First-principles data

crystal & space group & system & functional & ΔH$_f$ [eV/atom] & measured \\
\hline
CuHgBeAlTe4 & I-4 & - & r²SCAN & -0.35 & - \\
monoclinic LuV$_{31}$C$_{31}$H & C2/m & - & r²SCAN & -0.53 & - \\
Sr2PaN3 & C2/m & - & r²SCAN+rVV10 & -1.56 & - \\
CuMg31Ti7NbN32 & P1 & - & r²SCANh & -1.13 & - \\
orthorhombic VGaGe & Fdd2 & - & r²SCAN & -0.18 & - \\
monoclinic SrCaYAgHg$_2$O$_6$ & P2$_1$/m & - & r²SCAN+rVV10 & -2.08 & - \\
orthorhombic Na$_2$Ti$_2$O$_5$ & Ima2 & - & r²SCAN & -2.88 & Na2Ti2O5 (orthorhombic): formation enthalpy = -2513.7 kJ/mol (298 K) \\
hexagonal Hf$_2$BBi & P6$_3$/mmc & - & r²SCAN+rVV10 & -0.59 & - \\
monoclinic Rb$_4$Ir$_4$Pt$_4$Ge$_3$SiAs$_4$ & C2 & - & r²SCAN & -0.51 & - \\
Cs2TiSi2Te6 & C2/m & - & r²SCAN+rVV10 & -0.69 & - \\
tetragonal GdLu$_2$H$_3$O$_3$ & I-4m2 & - & r²SCAN & -2.44 & - \\
(H3O)Cd(HCl)I2Cl & C2/m & - & r²SCAN+rVV10 & -0.79 & - \\
tetragonal Lu$_2$VN$_2$S$_2$ & I4$_1$/acd & - & r²SCAN & -1.81 & - \\
orthorhombic Ga$_4$AsPS$_3$ & Pca2$_1$ & - & r²SCAN+rVV10 & -0.65 & - \\
orthorhombic In$_3$BO$_6$ & Pnma & - & r²SCAN & -1.99 & - \\
monoclinic Ca$_4$Zr$_3$W$_4$C$_8$ & C2/m & - & r²SCAN & -0.22 & - \\
monoclinic Pt$_2$GaGeSe$_8$ & C2/m & - & r²SCAN+D4 & -0.40 & - \\
hexagonal TiTa$_2$S$_6$ & P6$_3$/mcm & - & r²SCAN & -1.24 & - \\
orthorhombic KCu$_2$TaS$_4$ & Ama2 & - & r²SCAN & -1.01 & - \\
monoclinic LiLa$_2$BiO$_6$ & P2$_1$/c & - & r²SCAN & -2.57 & - \\
SrHgTe2 & I4/mcm & - & r²SCAN+rVV10 & -1.03 & - \\
tetragonal TaVO$_4$ & I4$_1$md & - & r²SCAN & -2.94 & - \\
monoclinic Cd$_8$Sb$_2$Te$_5$ & C2/c & - & r²SCAN+rVV10 & -0.35 & - \\
Ti12Ta6B36H & Cm & no spin & r²SCAN & -0.95 & - \\